Compound & Space group & Case & Method & Remark & Result & expt. \\
\hline
Rb$_2$K$_2$MgBi$_2$ & R$\bar{3}$m, rhombohedral & - & HSE06 & - & calculated minimum direct energy gap 0.849 eV & - \\
VTe2 & P63mc & - & HSE06 & - & magnetic moment per atom 0.5 μB/atom & - \\
Mg$_2$Fe$_3$Ga & R$\bar{3}$m, rhombohedral & - & r2SCAN & - & S-wave velocity of the polycrystalline material 3.110 km s⁻¹; θ$_D$ from the mean sound velocity 418.8 K & - \\
BaHfAs$_2$O$_8$ & C2/m, monoclinic & - & PBEsol & - & average volume per atom 16 Å³/atom & - \\
tetragonal HfO$_2$ & - & uniaxially strained by +1.6% along [110] & HSE06 & doubtful & m$_h$* (harmonic average over directions) 1.473 mₑ & - \\
GeSe & P6$_3$/mmc, hexagonal & at a pressure of 2 GPa & WC & - & calculated band gap E$_g$ 0.0 eV & GeSe (orthorhombic, Pnma) at ambient pressure: band gap 1.16 eV \\
Sc$_4$CSeS$_2$ & Cmme, orthorhombic & - & r2SCAN+D3(BJ)-ATM & - & average volume per atom 17 Å³/atom & - \\
Ti$_6$IrS$_2$ & P$\bar{6}$2m, hexagonal & - & PBEsol & - & average volume per atom 15 Å³/atom & - \\
Ir3AgCu2Al2 & Pmmm & - & PBEsol & without LO-TO splitting & top zone-centre optical mode 379 cm⁻¹ & - \\
HfWS$_4$ & C2/m, monoclinic & - & BEEF-vdW & - & average volume per atom 22 Å³/atom & - \\
CrNi$_6$Sb & P4/mmm, tetragonal & uniaxially strained by +1.6% along [110] & r2SCAN-L & - & density of states within about 0.2 eV of the Fermi energy 0.947 states/eV per atom; spin polarization near the Fermi level 37.90 %; maximum local spin moment 2.272 Bohr magnetons & - \\
Ti$_5$NbIr$_6$ & Immm, orthorhombic & - & SevenNet-l3i5 (machine-learned potential) & - & formation energy per atom -0.8 eV per atom & - \\